Simulation summary

When calcium tantalum oxide (Ca2TaO3) (#71) (at 16 GPa) is calculated with WC, the density of electronic states g(E) within roughly 0.2 eV on either side of the Fermi level is 0.345 states/eV per atom.

When AgCu3Zn4 intermetallic (#123) (+1.5% uniaxial strain along [001]) is calculated with r2SCAN+D3(BJ), the density of electronic states g(E) within roughly 0.2 eV on either side of the Fermi level is 0.240 states/eV per atom.

When GeZr2C2Sn (#119) is calculated with DFT-r2SCAN, the density of electronic states g(E) within roughly 0.2 eV on either side of the Fermi level is 0.457 states/eV per atom.

When Sc2Ru3Co intermetallic (#166) (+1% uniaxial strain along [0001]) is calculated with DFT-r2SCAN, the density of electronic states g(E) within roughly 0.2 eV on either side of the Fermi level is 0.701 states/eV per atom, the spin polarization ratio near the Fermi energy is -25.05 %, the max. atomic spin moment m_s is 1.466 μB, the local orbital moment on the most magnetic species is 0.085 μB, the strain energy is 1.096 meV/atom and the uniaxial stress (+ tensile, − compressive) is 2.340 GPa.

We ran rev-vdW-DF2 on ZrPd3 intermetallic (#221) (on the lattice of YPd3) and found that its density of electronic states g(E) within roughly 0.2 eV on either side of the Fermi level is 0.552 states/eV per atom, its mean Fermi velocity ⟨v_F⟩ is 2.142 10⁵ m/s, its Poisson's ratio (Voigt–Reuss–Hill average) is 0.283, its aggregate compressional wave velocity V_P is 4.641 km/s, its transverse acoustic velocity v_T in polycrystalline form is 2.554 km/s and its Debye temperature Θ_D from the average sound velocity is 327.9 K.

When W2VSe4Te2 (#156) (on the lattice of TaW2Se4Te2) is calculated with r2SCAN+rVV10, the density of electronic states g(E) within roughly 0.2 eV on either side of the Fermi level is 0.082 states/eV per atom, the spin polarization ratio near the Fermi energy is -85.19 % and the max. atomic spin moment m_s is 1.100 μB.

We ran HISS on uranium manganese germanide (UMn2Ge2) (#139) and found that its density of electronic states g(E) within roughly 0.2 eV on either side of the Fermi level is 0.259 states/eV per atom, its spin polarization ratio near the Fermi energy is -8.41 % and its max. atomic spin moment m_s is 4.215 μB.

We ran optB88-vdW on HgSbAs (#12) and found that its density of electronic states g(E) within roughly 0.2 eV on either side of the Fermi level is 0.324 states/eV per atom.

We ran HSE06+D3(BJ) on SbP5 (#8) (-4.5% biaxial strain in the (001) plane) and found that its density of electronic states g(E) within roughly 0.2 eV on either side of the Fermi level is 0.104 states/eV per atom.

We ran DFT-PBEsol on Mn8Ge (I4/mmm) (on the lattice of Co8Ge) and found that its density of electronic states g(E) within roughly 0.2 eV on either side of the Fermi level is 1.209 states/eV per atom.

We ran MN15-L on rubidium zirconium bromide (RbZrBr3) (#194) (on the lattice of RbTiBr3) and found that its density of electronic states g(E) within roughly 0.2 eV on either side of the Fermi level is 0.524 states/eV per atom.

We ran DFT (LDA) on AuAg4NiSn2 intermetallic (#38) and found that its density of electronic states g(E) within roughly 0.2 eV on either side of the Fermi level is 0.392 states/eV per atom.

We ran SOGGA11 on Pt2SnS2Se4 (#156) (-0.75% uniaxial strain along [0001]) and found that its density of electronic states g(E) within roughly 0.2 eV on either side of the Fermi level is 0.081 states/eV per atom.

We ran WC on Pd4Ag2ZnGa (P4/mmm) (on the lattice of Pd4Ag2ZnHg) and found that its density of electronic states g(E) within roughly 0.2 eV on either side of the Fermi level is 0.301 states/eV per atom.

When ruthenium aluminum molybdenum carbide (RuAl2Mo2C5) (#160) is calculated with DFT-r2SCAN, the density of electronic states g(E) within roughly 0.2 eV on either side of the Fermi level is 0.633 states/eV per atom.

We ran DFT-r2SCAN on SnNbS2Se2 (#164) (+1% biaxial strain in the (0001) plane) and found that its density of electronic states g(E) within roughly 0.2 eV on either side of the Fermi level is 0.371 states/eV per atom.

When Ti3Cu intermetallic (#221) (+0.5% biaxial strain in the (110) plane) is calculated with rSCAN, the density of electronic states g(E) within roughly 0.2 eV on either side of the Fermi level is 1.558 states/eV per atom and the mean Fermi velocity ⟨v_F⟩ is 1.658 10⁵ m/s.

When ruthenium monosilicide (#59) is calculated with DFT-r2SCAN, the density of electronic states g(E) within roughly 0.2 eV on either side of the Fermi level is 0.451 states/eV per atom and the mean Fermi velocity ⟨v_F⟩ is 4.045 10⁵ m/s.

We ran DFT-r2SCAN on scandium gold sulfide (Sc2AuS) (#63) and found that its density of electronic states g(E) within roughly 0.2 eV on either side of the Fermi level is 0.491 states/eV per atom.

We ran DFT-r2SCAN on RuAl3 intermetallic (#194) and found that its density of electronic states g(E) within roughly 0.2 eV on either side of the Fermi level is 0.243 states/eV per atom.

When hafnium magnesium carbide (Hf2Mg2C) (#166) (on the lattice of Hf2In2C) is calculated with DFT-PBEsol, the density of electronic states g(E) within roughly 0.2 eV on either side of the Fermi level is 0.433 states/eV per atom.

When MnNi5Ga4 intermetallic (#123) is calculated with DFT-HSE06, the density of electronic states g(E) within roughly 0.2 eV on either side of the Fermi level is 0.267 states/eV per atom, the spin polarization ratio near the Fermi energy is -15.29 % and the max. atomic spin moment m_s is 4.209 μB.

We ran HSE12s on YHfPt2 intermetallic (#123) and found that its density of electronic states g(E) within roughly 0.2 eV on either side of the Fermi level is 0.512 states/eV per atom and its mean Fermi velocity ⟨v_F⟩ is 6.080 10⁵ m/s.

We ran DFT-PBEsol on vanadium chromium boride (VCrB2) (#38) (+2.25% biaxial strain in the (001) plane, other dimensions held) and found that its density of electronic states g(E) within roughly 0.2 eV on either side of the Fermi level is 0.596 states/eV per atom, its mean Fermi velocity ⟨v_F⟩ is 3.329 10⁵ m/s, its strain energy is 18.78 meV/atom and its average of the two in-plane principal stresses (tension taken as positive) is 15.05 GPa.